DFT results

Task: estimate the r2SCAN+rVV10 result for RbPbI2F (P4/mmm).
Answer: energy of formation -1.6 eV per atom

Task: estimate the r²SCAN result for Hf<sub>3</sub>Mo<sub>3</sub>As<sub>2</sub>P (P-62m).
Answer: mean interband ε2 from 800 to 2500 nm 20